Simulation summary

[HSE06 hybrid DFT] indium monophosphide, In-on-P antisite defect, charge +2, spin 1, about C3v symmetry, nucleus: In with 3 P at 2.52 to 2.55 Å and 1 In at 2.85 Å, 2.85 Å from the atom with the most spin, mean of 3 alike (remark: the ground state is unsure): integrated spin magnetization in the atom's Voronoi volume = 0.183 electrons, s-orbital spin population in the atom's PAW sphere = 0.011 electrons, PAW-sphere p spin population of the atom = 0.150 electrons, Nd↑ − Nd↓ in the atom's PAW sphere = 0.024 electrons
[BEEF-vdW on rev-vdW-DF2 geometries] hexagonal 4H-SiC(0001) with one OH per top-layer Si, ordered monolayer of the silanetriol C12H12O3Si (O-H* + R-Si(OH)3 → O-Si(OH)2R* + H2O, R = biphenyl-4-yl), areal density 4.07 nm⁻², 2-molecule supercell (remark: this kind of calculation missed its lab check; on the hexagonally stacked one of this polytype's two terraces; such changes were mostly too negative; the silanes aren't cross-linked; the uncoated slab has two close forms, which differ in work function): work function shift relative to the uncoated surface, from the vacuum potential step in the absence of band bending = -0.86 eV
[PBEsol ΔSCF on HSE06 geometries] SiO2 on the polar faces of Al0.25Ga0.75N, Ga atom (bonded to 3 N at 1.90 to 1.96 Å and 1 F at 1.99 Å; bonded to the added F; 0.9 Å into the Al0.25Ga0.75N from the interface at the metal face (0001) of Al0.25Ga0.75N) at a Ga dangling bond (backed by three N) with added F (charge 0; 0.2 Å into the Al0.25Ga0.75N from the interface at the metal face (0001) of Al0.25Ga0.75N) in a stack (remark: atoms' shifts narrowly missed their lab check; one small model of the interface): Ga 2p core-level shift relative to the same atom in the defect-free structure = 0.99 eV, Ga 2p initial-state shift referenced to the same atom without the defect = 0.76 eV, core-hole screening contribution to the Ga 2p shift with respect to the same atom in the absence of the defect = 0.23 eV
[transition-state theory with Eckart tunneling on r2SCAN-D4//ωB97X-D3(BJ)] gas-phase protolysis Si(CH3)3(N(CH3)2) + CH3C(O)OH → Si(CH3)3(OC(CH3)(O)) + HN(CH3)2 (remark: the same calculation in ωB97M-V missed its lab check on rates; overstated, as the saddle lies below the reactants): log10(k∞/cm³ molecule⁻¹ s⁻¹) at 100 °C = -17.7, log10(k∞/cm³ molecule⁻¹ s⁻¹) at 200 °C = -17.4, log10(k∞/cm³ molecule⁻¹ s⁻¹) at 300 °C = -17.2, log10(k∞/cm³ molecule⁻¹ s⁻¹) at 400 °C = -17.0